Computed values

PET-OMat-S (machine-learned potential) gives Co7Ge3Si (space group P3m1) a bulk modulus B of 167 GPa. HSE06 hybrid DFT predicts that an ordered In<sub>0.5</sub>Al<sub>0.5</sub>S(010) slab (space group Ima2) (18.0 Å thick film) has an ionization potential of 5.26 eV. r2SCAN+D3(BJ)-ATM gives a neutral vacancy on the arsenic sublattice (4-fold site) in KMg<sub>2</sub>Cd<sub>2</sub>As<sub>3</sub> (space group R-3m) (32-atom cell, chemical potentials of the pure elements) a formation energy E<sub>f</sub> of 2.59 eV. GGA-PBEsol predicts that ordered Rb<sub>0.5</sub>K<sub>0.5</sub>NaSe (space group P4mm) has a cell volume per atom of 29.4 Å³ per atom. GGA-PBEsol predicts that a (11-20) thin film of KIrF<sub>6</sub> (around 8 Å in thickness, indices relative to the ordered structure's axes) has a magnetization M of 0.25 μ_B/atom. HSE06 hybrid DFT predicts that a neutral native platinum interstitial in BaPtBiO<sub>6</sub> (space group P312) (27-atom host supercell) has a mean density of states in a window of roughly ±0.4 eV centred on E<sub>F</sub> of 0.245 states/eV per atom. optB88-vdW predicts that TlCrBF<sub>6</sub> (space group P1) has a magnetization M of 0.44 μ_B/atom. r2SCAN+SOC gives Pd4P (space group I41/a) a mean density of states in a window of roughly ±0.2 eV centred on E<sub>F</sub> of 0.395 states/eV per atom. HISS predicts that the (110) surface of Hf2Nb2CN3 (space group P2/m) (10.7 Å film) has a theoretical band gap of 0.00 eV. r2SCAN+rVV10 gives a neutral vacancy on the tungsten sublattice (site 3 of 3) in WSe<sub>2</sub> (space group P-6m2) (36-atom host supercell) a mean outward NN displacement Δr around the defect of 0.006 Å and a maximum host-atom displacement of 0.070 Å. GGA-PBEsol predicts that silicon-site boron in Hf<sub>2</sub>ZrSiC<sub>4</sub> (space group P3m1) (site fraction 1/4) has a total spin magnetic moment of the cell of 1 Bohr magnetons and a max. atomic spin moment m<sub>s</sub> of 0.324 Bohr magnetons. r2SCAN meta-GGA gives a neutral interstitial hydrogen atom in BaBr<sub>2</sub> (space group P31m) (supercell of 27 atoms, under bromine-rich conditions) a formation energy E<sub>f</sub> of 2.18 eV. DFT-LDA predicts that a neutral palladium-on-selenium antisite defect in Pd<sub>2</sub>Se<sub>3</sub> (space group R-3c) (30-atom host supercell) has a mean density of states in a window of roughly ±0.4 eV centred on E<sub>F</sub> of 0.540 states/eV per atom. DFT-LDA predicts that an AgBiSTe(100) slab (space group P4/nmm) (9.4 Å thick film) (remark: doubtful: it includes the strain energy of another functional's geometry) has an E<sub>surf</sub> of 0.25 J m-2. GGA-PBEsol gives a TiFeCuAl(110) slab (space group F-43m) (16.6 Å thick film) an average distance from each atom to its closest neighbor of 2.489 Å, a z<sub>max</sub> − z<sub>min</sub> of the slab's atomic positions of 14.53 Å and a smallest interatomic separation of 2.341 Å. r2SCAN+rVV10 gives lanthanum-site strontium in LaSbO<sub>4</sub> (space group C2/c) (site fraction 1/8) an energy of substitution of 4.19 eV.